We ran r²SCAN with half a core hole on an O atom (of a hydroxyl; neighbours Ga at 1.93 Å (which has 5 O), In at 2.23 Å (6 O); H at 0.987 Å; 0.99 Å from the defect) at interstitial H (charge +1; as a hydroxyl; nearest metals Ga at 2.4 Å, In at 2.6 Å, Ga at 2.7 Å, Ga at 3.1 Å and Ga at 3.2 Å) in amorphous In-Ga-Zn oxide (In:Ga:Zn = 3:2:1) (1 eV broadening, energy scale calibrated to ZnO's measured peak) (remark: not checked against measurements; a learned potential made the glass; includes a lasting rearrangement of the glass) and found that its peak cross-section of the O K-edge absorption (1st of 2 peaks) is 0.91 Mb and its peak cross-section of the O K-edge absorption (2nd of 2 peaks) is 1.45 Mb.

When substitutional Ti on the Ga site at the As core of the Lomer edge dislocation in gallium arsenide (GaAs) in F-43m (Burgers vector 1/2⟨110⟩, line along ⟨110⟩, glide plane (001), core structure: 5/7 ring, one defect per 16.0 Å of line) is calculated with r2SCAN meta-GGA (remark: this method missed its lab check in Si; may be much too strong, as the cell's other dislocations add to the shear; includes the potential of a charged line, which depends on the cell; the crystal between the cell's cores is strongly sheared), the binding energy to the dislocation (positive if they attract, charge -1) is 1.23 eV.

When the CH₂OH adsorbate on molybdenum (321) with ethylbenzene preadsorbed at an areal density of 1.2 nm⁻² (1.67 nm² cell, PhEt: ethylbenzene) is calculated with optB88-vdW//rev-vdW-DF2 (remark: the same calculation in rev-vdW-DF2 missed its lab check on clean surfaces), the formation energy (against CH4(g), H2O(g) and H2(g)) is 0.35 eV.

We ran r2SCAN meta-GGA on interstitial Co at the intrinsic stacking fault on (111) in Ge in Fd-3m (charge +1) (remark: not checked against measurements) and found that its segregation energy (on the lowest site in the fault, negative if bound) is -0.054 eV.

We ran HISS on a Tc-for-Zr substitution (Tc_Zr) in m-zirconia (total magnetization (μB): 3 for q = 0, 2 for q = -1) (remark: such values missed their lab check) and found that its relaxation energy (charge 0, from the geometry of charge -1) is 0.93 eV, its Huang Rhys factor (charge 0, from the geometry of charge -1) is 14, its effective phonon energy (charge 0, along the 0/-1 configuration coordinate) is 60 meV, its relaxation energy (charge -1, from the geometry of charge 0) is 0.92 eV, its Huang Rhys factor (charge -1, from the geometry of charge 0) is 14 and its effective phonon energy (charge -1, along the 0/-1 configuration coordinate) is 58 meV.

When a Mg-for-Ti substitution (Mg_Ti) in titanium silicon carbide (Ti₃SiC₂) in P6₃/mmc (most favorable crystallographically distinct site) is calculated with PBEsol on r²SCAN geometries (remark: not checked against measurements), the solution energy (against bulk Mg and bulk Ti) is 2.94 eV.

We ran rev-vdW-DF2 on a single H dopant replacing a host atom 4.5 Å under the Ti(0001) surface (H at the side of the vacancy, vacancy formation included) (remark: this method missed its lab check on pure metals; magnetic, but relaxed without spin) and found that its substitution energy (H taken from gaseous ½ H2, Ti returned to solid Ti) is 1.31 eV.

We ran HSE06 hybrid DFT on the C-Ti pair (C_O–Ti_Hf) in ordered Hf₀.₅Zr₀.₅O₂ in Pc (polar orthorhombic phase, Hf and Zr in alternate (001) planes, charge +1, spin 1/2, on the O site with 2 Hf and 1 Zr at a mean 2.11 Å, about C1 symmetry, nucleus: O with 1 C at 1.38 Å, 1 Ti at 1.98 Å and 1 Zr at 2.27 Å, 1.38 Å from the atom with the most spin) (remark: this charge is never the stable one) and found that its isotropic ¹⁷O hyperfine coupling a is -17.4 MHz, its axial ¹⁷O hyperfine coupling b (A∥ = a + 2b) is -26.3 MHz, its quadrupole coupling eQVzz/h of ¹⁷O is -5.79 MHz, its field-gradient asymmetry η is 0.34, its net spin on the atom (in its Voronoi cell) is 0.155 electrons and its net s spin on the atom (in its PAW sphere) is 0.003 electrons.

We ran DLPNO-CCSD(T)/CBS//B3LYP-D4 plus ωB97M-V/SMD solvation on aqueous HO₂⁻ oxidation of Si–H in SiH(NH₂)₂-H, a hydrogen-rich nitride or polysilazane cluster model (reactants plus 3 explicit H2O, etchant conc. 1 M, multistep oxidative route) (remark: this method missed its lab check) and found that its Gibbs energy of the reactant complex relative to the separated reactants (25 °C) is 16.7 kJ/mol, its Gibbs energy of the first transition state relative to the separated reactants (Si-O forms and H transfer, 25 °C) is 44.1 kJ/mol, its Gibbs energy of the first intermediate relative to the separated reactants (adduct, 25 °C) is 23.4 kJ/mol, its Gibbs energy of the second transition state relative to the separated reactants (H transfer, 25 °C) is 30.2 kJ/mol, its Gibbs energy of the second intermediate relative to the separated reactants (adduct, 25 °C) is -0.5 kJ/mol and its Gibbs energy of the third transition state relative to the separated reactants (Si-O forms and 2 H transfers, 25 °C) is 66.4 kJ/mol.

When interstitial Si in 4H-SiC in P63mc (4H polytype, charge +1, spin 1/2, about C1 symmetry, nucleus: C with 5 Si at 1.86 to 2.04 Å, 2.0 Å from the atom with the most spin) is calculated with r²SCAN on HSE06 geometries (remark: this charge is never the stable one; probably depends on the cell's size; sensitive to the k-mesh), the net spin on the atom (in its Voronoi cell) is 0.026 electrons.

We ran rev-vdW-DF2 on the band of the C-H stretch of CH bonded to two C and Hf (10 modes per cell) at the reacting site after the step O-H* + HfCp2Cl2 → O-Hf(C5H5)2Cl* + HCl on hydroxylated (-111) face of monoclinic-phase HfO₂ with singly coordinated OH at 2.3 nm⁻² and bridging OH at 2.3 nm⁻² (cell area 1.3 nm²) (remark: the product may have lower forms) and found that its mean length of the stretching bonds is 1.090 Å.

We ran LAK on r²SCAN geometries on a Ga atom (neighbours O at 1.85, 1.85 and 1.88 Å; nearest metal Zn at 2.69 Å; 1.83 Å from the defect) with the most spin in its sphere at an O vacancy holding one H (charge 0; as H on metal; the missing O was bonded to 1 Ga and 3 Zn; nearest metals Zn at 1.6 Å, Ga at 1.8 Å, Zn at 2.2 Å, Zn at 2.7 Å and Zn at 3.5 Å) in a-In–Ga–Zn–O with cation ratio In:Ga:Zn = 1:3:6 (remark: a learned potential made the glass; this form is never the stable one in HSE06) and found that its net s spin on the atom (in its PAW sphere) is 0.079 electrons, its net p spin on the atom (in its PAW sphere) is 0.096 electrons and its net d spin on the atom (in its PAW sphere) is 0.012 electrons.